Computed values

Compound & Case & Theory & Remark & Result \\
\hline
3R-molybdenum sulfoselenide & Sm_Mo, in the growth that favours it most & r²SCAN+rVV10 with HSE06 band edges & further charges may be stable & ΔEf(q = -1) with the Fermi energy at the VBM 4.52 eV \\
hexagonal boron nitride & V_N, in the growth that favours it most & r²SCAN+rVV10 with HSE06 band edges & The perfect crystal gains by a distortion that a defect or a carrier set off in another calculation, so it is probably unstable at 0 K, and these numbers are for the undistorted form & ΔEf(q = +1) with the Fermi energy at the VBM 2.08 eV; ΔEf(q = 0) with the Fermi energy at the VBM 5.25 eV; ΔEf(q = -1) with the Fermi energy at the VBM 9.53 eV \\